{"compound": "hydroxylated α-Al2O3(0001), with 15.3 bridging OH per nm²", "system": "O atom (bonded to C and In; accepting an H bond from O; one of 6 alike) of intact adsorbed In(acac)3, coverage 0.73 per nm²", "method": "r2SCAN ΔSCF on r2SCAN+rVV10 geometries", "remark": "not checked against measurements", "core-level O 1s binding-energy shift (relative to O bonded to C and In in gaseous In(acac)3) [eV]": -0.90, "initial-state part of the O 1s shift (relative to O bonded to C and In in gaseous In(acac)3) [eV]": -0.10, "final-state (screening) part of the O 1s shift (relative to O bonded to C and In in gaseous In(acac)3) [eV]": -0.80}
{"compound": "GeO2/Ge(001) stack", "system": "O atom (bonded to 1 H at 1.00 Å and 2 Ge at 1.85 to 1.93 Å; bonded to the added H; 1.7 Å into the amorphous GeO2 from the interface) at interstitial H (charge +1; 1.7 Å into the amorphous GeO2 from the interface) in a stack", "method": "PBEsol ΔSCF on HSE06 geometries", "remark": "atoms' shifts narrowly missed their lab check; one small model of the interface", "core-level O 1s binding-energy shift (relative to the mean line inside the amorphous GeO2 without the defect) [eV]": 1.78, "initial-state part of the O 1s shift (relative to the mean line inside the amorphous GeO2 without the defect) [eV]": 1.99, "final-state (screening) part of the O 1s shift (relative to the mean line inside the amorphous GeO2 without the defect) [eV]": -0.21}
{"compound": "amorphous In-Ga oxide (In:Ga = 2:1)", "system": "O atom (neighbours Ga at 1.84 Å (which has 4 O), In at 2.18 Å (6 O), In at 2.26 Å (5 O); 2.58 Å from the defect) at interstitial H (charge -1; as H on metal; nearest metals Ga at 1.6 Å, In at 2.5 Å, In at 2.8 Å, In at 3.0 Å and Ga at 3.2 Å)", "method": "HSE06 ΔSCF on r2SCAN geometries", "remark": "not checked against measurements; a learned potential made the glass; usually not the lowest form at this charge; without the cell's charged background, about 0.2 eV higher per unit of positive charge", "core-level O 1s binding-energy shift (relative to its element's mean in the defect-free film) [eV]": 0.08}
{"compound": "all-amorphous SiO2-on-InGaZnO4 stack", "system": "O atom (bonded to 1 Si at 1.69 Å, 1 Ga at 1.87 Å and 1 In at 2.33 Å; 3.0 Å from the defect's centre; 0.1 Å into the amorphous InGaZnO4 from the interface) at an O vacancy with added S (charge 0; 1.5 Å into the amorphous InGaZnO4 from the interface) in a stack", "method": "PBEsol ΔSCF on HSE06 geometries", "remark": "atoms' shifts narrowly missed their lab check; one small model of the interface", "core-level O 1s binding-energy shift (relative to the same atom without the defect) [eV]": -0.22, "initial-state part of the O 1s shift (relative to the same atom without the defect) [eV]": -0.21, "final-state (screening) part of the O 1s shift (relative to the same atom without the defect) [eV]": -0.01}
{"compound": "Al2O3 on In-terminated InP(001)", "system": "O atom (bonded to 2 Al at 1.76 Å and 1 In at 2.15 Å; 4.3 Å from the defect's centre; 1.3 Å into the amorphous Al2O3 from the interface) at an In dangling bond (backed by two P and one O) (charge 0; spin moment 1 μB; 0.4 Å into the InP from the interface) in a stack", "method": "HSE06 ΔSCF", "remark": "atoms' shifts narrowly missed their lab check; one small model of the interface; the mean of any spin-split line", "core-level O 1s binding-energy shift (relative to the mean line inside the amorphous Al2O3 without the defect) [eV]": -0.21}
{"compound": "In-Ga-Zn oxide (amorphous, 4:1:1 metal atomic ratio)", "system": "O atom (neighbours In at 2.03 Å (which has 4 O), Zn at 2.05 Å (5 O), In at 2.09 Å (4 O); 2.8 Å from the defect) at an O vacancy holding one H (charge +1; as H on metal; the missing O was bonded to 4 In; nearest metals In at 2.1 Å, In at 2.3 Å, In at 2.5 Å, In at 2.6 Å and Ga at 3.3 Å)", "method": "HSE06 ΔSCF on r2SCAN geometries", "remark": "not checked against measurements; a learned potential made the glass; without the cell's charged background, about 0.2 eV higher per unit of positive charge", "core-level O 1s binding-energy shift (relative to its element's mean in the defect-free film) [eV]": 0.26}
{"compound": "In-Ga-Zn oxide (amorphous, 3:1:1 metal atomic ratio)", "system": "O atom (of a hydroxyl; neighbours In at 2.17 Å (which has 6 O), In at 2.18 Å (6 O); H at 0.979 Å; 0.98 Å from the defect) at interstitial H (charge -1; as a hydroxyl; nearest metals Ga at 2.6 Å, Ga at 2.7 Å, In at 2.7 Å, In at 2.8 Å and In at 3.2 Å)", "method": "HSE06 ΔSCF on r2SCAN geometries", "remark": "a learned potential made the glass; metals trap two of the electrons, and in HSE06 such forms are almost never as stable as charge +1; without the cell's charged background, about 0.2 eV higher per unit of positive charge", "core-level O 1s binding-energy shift (relative to its element's mean in the defect-free film) [eV]": 0.30}
{"compound": "amorphous In-Ga oxide (In:Ga = 1:2)", "system": "O atom (neighbours Ga at 1.86 Å (which has 4 O), Ga at 1.87 Å (3 O), In at 2.27 Å (6 O); 2.2 Å from the defect) at an O vacancy (charge 0; the missing O was bonded to 1 In and 2 Ga; nearest metals Ga at 1.2 Å, In at 2.2 Å, Ga at 2.6 Å, Ga at 2.8 Å and Ga at 3.5 Å)", "method": "LAK ΔSCF on r2SCAN geometries", "remark": "not checked against measurements; a learned potential made the glass", "core-level O 1s binding-energy shift (relative to its element's mean in the defect-free film) [eV]": -0.25}